crystal, space group, system, theory, density of states within about 0.4 eV of the Fermi level [states/eV per atom]
HfNbTi2O8, Pmmm, "neutral V_O (next to 1 Nb and 2 Ti), supercell of 36 atoms", LAK, 0.196